Simulation summary

Crystal, Symmetry, System, Functional, Remark, Surface energy [J/m²]
CGe2, I4_1/amd, "(110)-oriented surface, film 7.4 angstroms in thickness", HSE06 hybrid DFT, doubtful: it includes the strain energy of another functional's geometry, 1.61
CaO6Ra2W, Fm-3m, "(110)-oriented surface, film 12.0 angstroms in thickness", r2SCAN meta-GGA, -, 1.09
MoPtTi3, Cmcm, "(110)-oriented surface, film 8.5 angstroms in thickness", DFT (PBEsol), -, 2.54
MgO4Se, I-4, "(100)-oriented surface, film 8.1 angstroms in thickness", r2SCAN meta-GGA, -, 0.35
La5GaSe4, I4/m, "(100) surface, 14.4 Å film", MACE-MPA-0 (machine-learned potential), -, 0.78
CaMgP, I4/mmm, "(100) surface, 4.1 Å film", DFT (PBEsol), -, 0.84
Ir3Sc2Zn, P-3m1, "(10-10)-oriented surface, film 11.5 angstroms in thickness", r2SCAN meta-GGA, -, 2.22
EuIrSn2, Cmcm, "(001) surface, 11.2 Å film", HSE06 hybrid DFT, doubtful: it includes the strain energy of another functional's geometry, 1.00
Co2NbSc, P4/mmm, "(110)-oriented surface, film 4.3 angstroms in thickness", r2SCAN meta-GGA, doubtful: it includes the strain energy of another functional's geometry, 1.90
S3SnSr2, C2/c, "(001)-oriented surface, film 11.9 angstroms in thickness", HISS, doubtful: it includes the strain energy of another functional's geometry, 0.42
IrSr2Zn, R3m, "(11-20)-oriented surface, film 15.1 angstroms in thickness", r2SCAN meta-GGA, -, 0.75
O3SnSr, R-3c, "(11-20)-oriented surface, film 5.8 angstroms in thickness", DFT (PBEsol), -, 1.05
InNiPdY, F-43m, "(110)-oriented surface, film 7.0 angstroms in thickness", DFT (PBEsol), -, 1.21
GaO4Ta, C2/m, "(001)-oriented surface, film 19.1 angstroms in thickness", PET-MAD-S 1.6+D3(BJ) (machine-learned potential), -, 0.73
Ge2LaPdSi, I4mm, "(100)-oriented surface, film 11.1 angstroms in thickness", HSE12s, doubtful: it includes the strain energy of another functional's geometry, 0.94
Au2Yb, I4/mmm, "(110)-oriented surface, film 10.3 angstroms in thickness", PET-OMat-S (machine-learned potential), -, 0.84
CaRhSn2, Cmcm, "(001)-oriented surface, film 3.7 angstroms in thickness", HSE06 hybrid DFT, doubtful: it includes the strain energy of another functional's geometry, 1.14
Ag2Al, P4/nmm, "(001) surface, 12.0 Å film", r2SCAN meta-GGA, -, 1.31
Co3Rh2Ru2, R3m, "(11-20)-oriented surface, film 3.9 angstroms in thickness", DFT (PBEsol), -, 2.84
AgBiIn, Immm, "(001)-oriented surface, film 11.7 angstroms in thickness", DFT-LDA, doubtful: it includes the strain energy of another functional's geometry, 0.85
Al3Ga2Zn2, C2/m, "(100)-oriented surface, film 5.7 angstroms in thickness", r2SCAN+SOC, -, 0.74
AgSc4Zr, P4/mmm, "(101)-oriented surface, film 9.3 angstroms in thickness", PET-OMat-S (machine-learned potential), -, 1.24
CoNi3Pt2, P-3m1, "(10-10)-oriented surface, film 6.8 angstroms in thickness", r2SCAN+rVV10, doubtful: it includes the strain energy of another functional's geometry, 2.35
CuIrO6Sr2, I4/m, "(100)-oriented surface, film 8.0 angstroms in thickness", DFT (PBEsol), not the ground state; doubtful, 1.08